Simulation summary

bare bixbyite In2O3(111), N atom (bonded to 2 C and Hf) of intact adsorbed HfCp(NMe2)3, coverage 0.56 per nm² | r2SCAN+rVV10 (remark: at best metastable, as a reacted form is lower) | distance from N to its nearest bonded C neighbour: 1.44 Å | longest N-C bond distance: 1.45 Å | N–Hf bond length: 2.04 Å | height above the topmost non-hydrogen atom of the adsorbate-free surface: 2.1 Å
a-InGaZnO4 (6.9 OH/nm²), N atom (in C4H13N2OSn; bonded to 2 C and Sn) of the adsorbed product of the step O-Sn(NMe2)3* + H2O → O-Sn(NMe2)2(OH)* + HNMe2 (earlier: Sn(NMe2)4 binds at O-H and loses NMe2 as HNMe2), surface concentration Γ = 0.86 nm⁻² | r2SCAN+rVV10 (remark: one small patch, and a learned potential made the glass; the surface is metastable, as it has a lower form; the product may have lower forms) | distance from N to its nearest bonded C neighbour: 1.45 Å | longest N-C bond distance: 1.46 Å | N–Sn bond length: 2.05 Å | height above the topmost non-hydrogen atom of the adsorbate-free surface: 2.3 Å
hydroxylated α-cristobalite SiO2(101) (single silanols, 4.9 OH/nm²), N atom (in C8H23N4Ta; bonded to 2 C and Ta; accepting an H bond from O; one of 3 alike) of the adsorbed product of the step O-Ta(NMe2)4* + H → O-Ta(NMe2)3(NMeCH2)* + H2 (earlier: Ta(NMe2)5 binds at O-H and loses NMe2 as HNMe2), surface concentration Γ = 0.61 nm⁻² | r2SCAN+rVV10 (remark: the product may have lower forms) | distance from N to its nearest bonded C neighbour: 1.46 Å | longest N-C bond distance: 1.47 Å | N–Ta bond length: 2.06 Å | H···acceptor distance of the hydrogen bond accepted from O: 1.72 Å | height above the topmost non-hydrogen atom of the adsorbate-free surface: 1.9 Å
bare AlN (10-10) substrate, N atom (in C6H14N; bonded to 2 C, and to Al of the surface) of the adsorbed product of the step SiH3(NiPr2) → SiH3* + NiPr2*, surface concentration Γ = 1.08 nm⁻² | r2SCAN+rVV10 (remark: the product may have lower forms) | distance from N to its nearest bonded C neighbour: 1.49 Å | longest N-C bond distance: 1.51 Å | N–Al bond length to the surface: 1.91 Å | height above the topmost non-hydrogen atom of the adsorbate-free surface: 2.1 Å
a-Al2O3 (7.2 OH/nm²), N atom (in C16H41N4Ta; bonded to 2 C and Ta) of reacted Ta(NtBu)(NEt2)3 (turned into C16H41N4Ta (with H2 from the slab, on O)), surface concentration Γ = 0.45 nm⁻² | r2SCAN+rVV10 (remark: one small patch, and a learned potential made the glass; the surface is metastable, as it has a lower form; other products may be lower) | distance from N to its nearest bonded C neighbour: 1.47 Å | longest N-C bond distance: 1.48 Å | N–Ta bond length: 1.96 Å | height above the topmost non-hydrogen atom of the adsorbate-free surface: 2.3 Å
bare Cu2O (111) substrate, N atom (in C5H8N2; bonded to 3 C; one of 2 alike) of reacted 1,3-dimethylimidazol-2-ylidene (turned into C5H8N2O (with O from the slab, with no bond to the surface)), surface concentration Γ = 0.81 nm⁻² | r2SCAN+rVV10 (remark: another termination may be more stable; the surface is metastable, as it has a lower form; includes a rearrangement of the slab; other products may be lower) | distance from N to its nearest bonded C neighbour: 1.36 Å | longest N-C bond distance: 1.45 Å | height above the topmost non-hydrogen atom of the adsorbate-free surface: 2.4 Å
surface-hydroxylated m-ZrO2(-111) (4.5 OH_br/nm²), N atom (bonded to 2 C and Si, and to Zr of the surface) of intact adsorbed SiH2(NEt2)2, surface concentration Γ = 0.75 nm⁻² | r2SCAN+rVV10 (remark: a bond of the surface opens) | distance from N to its nearest bonded C neighbour: 1.48 Å | longest N-C bond distance: 1.49 Å | N–Si bond length: 1.80 Å | N–Zr bond length to the surface: 2.58 Å | height above the topmost non-hydrogen atom of the adsorbate-free surface: 1.0 Å
bare (100)-oriented copper surface, N atom (in C6H16NSi; bonded to 2 C and Si) of reacted SiH3(NiPr2) (split into C6H16NSi (on Cu) and H (on Cu)), surface concentration Γ = 0.99 nm⁻² | r2SCAN+rVV10 (remark: other products may be lower) | distance from N to its nearest bonded C neighbour: 1.47 Å | longest N-C bond distance: 1.48 Å | N–Si bond length: 1.71 Å | height above the topmost non-hydrogen atom of the adsorbate-free surface: 3.2 Å